Computed values

compound; space group; case; functional; remark; result
monoclinic HfO2; P21/c; La on Hf's site next to Sn on Hf's site, in its lowest form at each charge; DFT-r2SCAN; not checked against measurements; "lowest principal value of the elastic dipole (positive if it expands the crystal) (charge -1, Fermi level at the valence band top) 13.5 eV; middle principal value of the elastic dipole (positive if it expands the crystal) (charge -1, Fermi level at the valence band top) 18.6 eV; highest principal value of the elastic dipole (positive if it expands the crystal) (charge -1, Fermi level at the valence band top) 31.3 eV"
4H-SiC; -; complex formed by a C interstitial and a Si-on-C antisite (C_i–Si_C), in its lowest form at each charge; DFT-HSE06; not checked against measurements; "lowest principal value of the elastic dipole (positive if it expands the crystal) (charge 0) 14.4 eV; middle principal value of the elastic dipole (positive if it expands the crystal) (charge 0) 31.3 eV; highest principal value of the elastic dipole (positive if it expands the crystal) (charge 0) 55.7 eV"